Simulation summary

| compound | case | functional | remark | result |
|---|---|---|---|---|
| CH* adlayer on hexagonal MoSi₂(101̄1) (Si termination) | 1.07 nm² of surface per periodic cell | rev-vdW-DF2 | the surface itself rearranges | work function Φ at 7.5 nm⁻² 3.99 eV; q_Bader per adsorbate (average, 7.5 nm⁻²) -1.77 e; work function Φ at 9.4 nm⁻² 3.71 eV; q_Bader per adsorbate (average, 9.4 nm⁻²) -1.76 e; work function Φ at 12.2 nm⁻² 4.12 eV; q_Bader per adsorbate (average, 12.2 nm⁻²) -1.76 e |
| individual Rh adatom on top of the second pseudomorphic Rh layer on Ir(111) | - | transition-state theory on PBEsol | not checked against measurements; functionals disagree on its spin; the added element's arrangement is assumed | per-path rate constant for hopping in the lowest-barrier direction at 25 °C 1.2e+08 s⁻¹; per-path rate constant for hopping in the lowest-barrier direction at 100 °C 9.1e+08 s⁻¹; per-path rate constant for hopping in the lowest-barrier direction at 250 °C 9e+09 s⁻¹; per-path rate constant for hopping in the lowest-barrier direction at 400 °C 3.2e+10 s⁻¹ |